Simulation summary

| Compound | Space group | Functional | Nearest-neighbour N–H distance [Å] | Nearest-neighbour C–H distance [Å] | Nearest-neighbour O–N distance [Å] | Nearest-neighbour C–N distance [Å] | Nearest-neighbour Ag–N distance [Å] |
|---|---|---|---|---|---|---|---|
| C14H11AgN6O3 | P-1 | r²SCAN+rVV10 | 1.01 | 1.08 | 1.25 | 1.33 | 2.22 |